YFe3 [P63/mmc], (0001) surface | r²SCAN | WF 2.82 eV
La2ZrSe5 [Pnma] | DD-r2SCANH with spin-orbit coupling | calculated E$_{g}$ 1.53 eV
chalcopyrite-type P$_{2}$SiZn | HSE06+D3 | mean atomic volume 18.4 Å³/atom
HgPd$_{12}$Zr$_{3}$ [No. 123] | r²SCAN | mean atomic volume 16.1 Å³/atom